First-principles data

According to r²SCAN, W on Hf's site next to interstitial O in HfZrO4 (Pc) (polar orthorhombic phase, Hf and Zr in alternate (001) planes, charge +2, on the O site with 2 Zr at 2.04 to 2.16 Å and 1 Hf at 2.13 Å, atom: O with 1 O at 1.44 Å, 2 Zr at 2.11 to 2.15 Å and 1 Hf at 2.70 Å, part of the defect) has a Bader charge of O (ground state) of -0.68 e.